When the (001) surface plane of SrTh₃Au₂ intermetallic (space group P4/mmm, no. 123) is calculated with r2SCAN, the work function is 2.18 eV. We ran PBE on the (110) surface plane of La₃Lu intermetallic (space group Pm3̄m, no. 221) and found that its work function is 3.02 eV. We ran r2SCAN on the (011̄1) surface plane of Cu₂Al₃ intermetallic (space group P3̄m1, no. 164) and found that its work function is 4.23 eV. We ran r2SCAN on the (001) surface of MgPt2Au (space group P2/m) and found that its work function is 5.36 eV.